Computed values

[DFT-HSE06] Cu4Al4Te3SeS4 (space group P1) (remark: doubtful: it includes the strain energy of another functional's geometry): mixing energy relative to CuAlSeS and CuAlTeS in the P-4 structure = 4.876 meV per atom
[HSE12] Cu4Al4TeSe3S4 (space group #1) (remark: doubtful: it includes the strain energy of another functional's geometry): mixing energy relative to CuAlSeS and CuAlTeS in the P-4 structure = 5.329 meV per atom